Simulation summary

With HSE06 hybrid DFT, we obtain for Ca2AgSbS4 in Fmm2 an optical dielectric constant of 7.42, a n of 2.72, an optical birefringence of 0.254, a sub-gap reflectivity R of 0.214 and an electronic part of the polarisability (αel) of 29.8 Å³ per formula unit.

Calculations on Sr2ScRuO6 in C2/m with r2SCAN and HSE06 yield an optical dielectric constant of 5.19, a lattice contribution to the permittivity ε_latt of 22.2, a n of 2.28, an optical birefringence of 0.011, a sub-gap reflectivity R of 0.152 and an electronic part of the polarisability (αel) of 17.6 Å³ per formula unit.

Calculations on Th3P4-type Hf3N4 with HSE06 hybrid DFT yield an optical dielectric constant of 9.24, a n of 3.04, an optical birefringence of 0.000, a sub-gap reflectivity R of 0.255 and an electronic part of the polarisability (αel) of 13.2 Å³ per formula unit.

Calculations on YTiTaO6 in P21/c with HSE06 hybrid DFT yield an optical dielectric constant of 4.44, a n of 2.11, an optical birefringence of 0.083, a sub-gap reflectivity R of 0.127 and an electronic part of the polarisability (αel) of 13.5 Å³ per formula unit.

With r2SCAN and r2SCAN+rVV10, we obtain for Sr2CaP4 in Fdd2 an optical dielectric constant of 8.52, a lattice contribution to the permittivity ε_latt of 7.26, a n of 2.92, an optical birefringence of 0.286, a sub-gap reflectivity R of 0.240 and an electronic part of the polarisability (αel) of 29.4 Å³ per formula unit.

With HSE06 hybrid DFT, we obtain for Mg(NO3)2·2H2O in P21/c an optical dielectric constant of 2.31, a n of 1.52, an optical birefringence of 0.162, a sub-gap reflectivity R of 0.043 and an electronic part of the polarisability (αel) of 10.3 Å³ per formula unit.

Calculations on tetragonal Rb2TeBr6 in I4/m with HSE06 hybrid DFT yield an optical dielectric constant of 3.91, a n of 1.98, an optical birefringence of 0.009, a sub-gap reflectivity R of 0.108 and an electronic part of the polarisability (αel) of 36.0 Å³ per formula unit.

With HSE06 hybrid DFT, we obtain for MgGe(PO4)2 in C2/m an optical dielectric constant of 2.84, a n of 1.69, an optical birefringence of 0.037, a sub-gap reflectivity R of 0.065 and an electronic part of the polarisability (αel) of 11.4 Å³ per formula unit.

With HSE06 hybrid DFT, we obtain for Mn(H2SO4)2(HSO4)2 in P21/c an optical dielectric constant of 2.35, a n of 1.53, an optical birefringence of 0.072, a sub-gap reflectivity R of 0.044 and an electronic part of the polarisability (αel) of 21.6 Å³ per formula unit.

With HSE06 hybrid DFT, we obtain for Sr2InReO6 in P21/c an optical dielectric constant of 4.52, a n of 2.13, an optical birefringence of 0.044, a sub-gap reflectivity R of 0.130 and an electronic part of the polarisability (αel) of 17.0 Å³ per formula unit.

Calculations on Au2SnF8 in P-1 with HSE06 hybrid DFT yield an optical dielectric constant of 3.06, a n of 1.75, an optical birefringence of 0.450, a sub-gap reflectivity R of 0.074 and an electronic part of the polarisability (αel) of 15.2 Å³ per formula unit.

Calculations on Bi2GeO5 in C2/c with r2SCAN meta-GGA yield an optical dielectric constant of 4.79, a lattice contribution to the permittivity ε_latt of 35.3, a n of 2.19, an optical birefringence of 0.064, a sub-gap reflectivity R of 0.139 and an electronic part of the polarisability (αel) of 16.8 Å³ per formula unit.